Computed values

Task: estimate the r²SCAN result for Ag2AuSn4 (space group C2/m).
Answer: atomic volume 23.4 Å³/atom

Task: estimate the r²SCAN result for Ca2Au9Zn3 (space group C222).
Answer: atomic volume 18.6 Å³/atom

Q: What does r²SCAN+rVV10 give for La6SnAs4 (space group Cmcm)?
A: The atomic volume is 31.6 Å³/atom.

Task: estimate the r²SCAN result for Pd5Ag (space group Pmmn).
Answer: atomic volume 15.3 Å³/atom

Q: What does r²SCAN give for AuSc5Se4 (space group I4/m)?
A: The atomic volume is 20.7 Å³/atom.

Q: What does r²SCAN give for Ru2TiSi (space group P4/mmm)?
A: The atomic volume is 13.2 Å³/atom.

Task: estimate the r²SCAN+rVV10 result for TlCuHgBr4 (space group P21/m).
Answer: atomic volume 28.1 Å³/atom

Q: What does r²SCAN give for Pd7Pt2Bi2 (space group Imm2)?
A: The atomic volume is 17.3 Å³/atom.